DFT results

L12 FePt₃ (space group Pm3̄m), +1.6% biaxial strain parallel to (001)
functional: DFT-r2SCAN
remark: not the ground state; without LO-TO splitting
ω_max(Γ): 186 cm⁻¹

Sc₂AlF₉ (scandium aluminum fluoride) (space group P3̄m1), -2.4% biaxial strain parallel to (0001)
functional: DFT-r2SCAN
remark: without LO-TO splitting
ω_max(Γ): 724 cm⁻¹

Al₄ZrSiO₁₀ (space group Amm2)
functional: MACE-MPA-0+D3(BJ) (machine-learned potential)
bulk modulus: 191 GPa

SnPbGe₂Si₈ (space group P1), +2.4% biaxial strain parallel to (010)
functional: DFT-PBEsol
strain energy: 12.26 meV atom⁻¹
⟨σ∥⟩ (tension positive): 3.421 GPa

kesterite-type Cu₂ZnGeTe₄
functional: MACE-MPA-0 (machine-learned potential)
wavenumber of the lowest-lying optical phonon at the Brillouin zone centre (negative if imaginary): 53.85 cm⁻¹

Si₂CGe (space group R3m)
functional: PET-OMAD-S (machine-learned potential)
wavenumber of the lowest-lying optical phonon at the Brillouin zone centre (negative if imaginary): -52.83 cm⁻¹

Ra₂LaPO₆ (space group Fm3̄m)
functional: SOGGA
atomic volume: 14.0 Å^3/atom

Li₂Tl₂STe₃ (space group C2), +1% biaxial strain parallel to (001)
functional: evGW@r2SCAN
calculated E_gap: 1.64 eV